Q: What does r2SCAN+U+rVV10 give for (NH4)2FeF5·H2O (Pbcn)?
A: The mean spins with what they induce (Fe) is 5 μB.